First-principles data

Formula & System & Theory & Remark & Result \\
\hline
a-Si$_{3}$N$_{4}$ with 4.3 NH$_{2}$/nm² and 4.3 NH/nm² & reaction Zr(NMe2)4 → ZrC8H24N4* (in which the surface's N-Si bond parts; Zr(NMe2)4 = tetrakis(dimethylamido)zirconium), 1.16 nm² supercell & rev-vdW-DF2//r²SCAN+rVV10 & r2SCAN+rVV10 missed its lab check on barriers; its edge-sharing tetrahedra may be unusually reactive; one patch of a glass that a learned potential made; the slab has a lower form & activation energy E$_{a}$ referenced to the adsorbed state 1.27 eV; transition-state energy relative to the separated reactants 0.29 eV \\
clean (001) surface of silicon with 2×1 periodicity & reaction SiH2Cl2(g) → SiHCl2* + H* (dissociative adsorption) at the two atoms of one dimer (bare Si and bare Si), 2.36 nm² surface cell & rev-vdW-DF2//r²SCAN+rVV10 & r2SCAN+rVV10 missed its lab check on barriers & E$_{a}$ (relative to the adsorbed state) 0.20 eV; transition-state energy relative to the separated reactants -0.17 eV; activation energy of the reverse reaction 2.01 eV; energetic span δE, max(E$_{j}$ − E$_{i}$) with state j after state i 0.20 eV \\